aluminium nitride, gallium incorporated on the aluminum sublattice adjacent to germanium incorporated on the aluminum sublattice, q = -1 by DFT-r2SCAN → Bader charge of N (one atom 5.6 Å from the defect's centre) -2.41 e